First-principles data

With PBE0, we obtain for Ag replacing Si (Ag_Si) in β-Si3N4 (1 out of 18) a theoretical widest gap near the Fermi level of 4.042 eV, a theoretical gap between filled and empty levels of 1.630 eV, a net spin moment of the cell of 3 μB and a largest spin moment on one atom of 0.693 μB. As measured, undoped Si3N4 (amorphous) has a band gap of 5.0 eV (298 K).

With DFT (r2SCAN), we obtain for a neutral V vacancy in MgVGe (P4/nmm) (24-atom cell, from the pure elements) a defect formation energy of 2.1 eV.

Calculations on the (100) surface plane of CaCo2Si2N (I4/mmm, no. 139) (5.5 Å thick film) with r2SCAN+rVV10 yield a density of states within about 0.2 eV of the Fermi level of 0.560 states/eV per atom.

Calculations on the (001) surface plane of CoVO4 (C2/m, no. 12) (17.8 Å thick film) with r2SCAN+rVV10 yield an ionization energy of 6.2 eV.

With hybrid DFT (HSE06), we obtain for Au6CuAl2 (Fmmm, no. 69) a density of states within about 0.2 eV of the Fermi level of 0.238 states/eV per atom.

Calculations on the (110) surface plane of SrNiIn4 (Cmcm, no. 63) (8.6 Å thick film) with DFT-PBEsol yield a work function of 3.5 eV.

Calculations on SrYIr4 (F-43m, no. 216) with BLYP yield a density of states within about 0.4 eV of the Fermi level of 0.773 states/eV per atom.

Calculations on the neutral O interstitial (O_i) in MgSnFeF6 (C2, no. 5) (supercell of 27 atoms) with hybrid DFT (HSE06) (remark: doubtful) yield a theoretical widest gap near the Fermi level of 1.531 eV.